Simulation summary

trigonal KNaCu2Se2 (No. 164), biaxial ε_∥ = -1%, (0001) plane | LDA | energy relative to the unstrained cell: 2.189 meV/atom | mean in-plane stress, positive in tension: -1.793 GPa
Ba2SrW2O9 (R-3m), +3.38% shear strain between [1-100] and [0001] | PET-OMat-S (machine-learned potential) | energy relative to the unstrained cell: 2.613 meV/atom | shear stress: 1.727 GPa
rhombohedral Mg3CdTeS3 (No. 160), +0.5% axial strain in the [11-20] direction | PBEsol | energy relative to the unstrained cell: 0.088 meV/atom | uniaxial stress, positive in tension: 0.222 GPa
CaScCu2Pb2 (P-3m1), +0.5% biaxial strain in the (0001) plane | LDA (remark: doubtful) | energy relative to the unstrained cell: 0.346 meV/atom
CdI2-type GeI2, +1.5% (0001) biaxial strain, out-of-plane dimension fixed | r2SCAN+rVV10 | energy relative to the unstrained cell: 2.765 meV/atom | mean in-plane stress, positive in tension: 0.801 GPa
A15 V3Pt (No. 223), +2.4% (001) biaxial strain, out-of-plane dimension fixed | CHGNet 0.3.0 (machine-learned potential) | energy relative to the unstrained cell: 20.74 meV/atom | mean in-plane stress, positive in tension: 8.985 GPa
monoclinic MgSnO3 (No. 11), biaxial ε_∥ = -1.5%, (001) plane | r2SCAN+D3(BJ) | energy relative to the unstrained cell: 2.834 meV/atom | mean in-plane stress, positive in tension: -2.255 GPa
tetragonal V4GaGe (No. 123), biaxial ε_∥ = -2%, (001) plane | SevenNet-l3i5 (machine-learned potential) | energy relative to the unstrained cell: 8.372 meV/atom | mean in-plane stress, positive in tension: -4.852 GPa
monoclinic YSeO3F (No. 11), -1.5% axial strain in the [100] direction | r2SCAN+D3(BJ)-ATM | energy relative to the unstrained cell: 1.895 meV/atom | uniaxial stress, positive in tension: -2.447 GPa
trigonal WTiSi3C5 (No. 156), -1.6% axial strain in the [11-20] direction | SevenNet-l3i5 (machine-learned potential) | energy relative to the unstrained cell: 2.209 meV/atom | uniaxial stress, positive in tension: -3.854 GPa
tetragonal La2PdZnAs2O2 (No. 115), biaxial ε_∥ = +0.8%, (110) plane | MACE-MPA-0 (machine-learned potential) | energy relative to the unstrained cell: 0.987 meV/atom | mean in-plane stress, positive in tension: 1.062 GPa
trigonal InAlN2 (No. 156), +1.5% axial strain in the [0001] direction | PET-OMat-S (machine-learned potential) | energy relative to the unstrained cell: 2.283 meV/atom | uniaxial stress, positive in tension: 3.784 GPa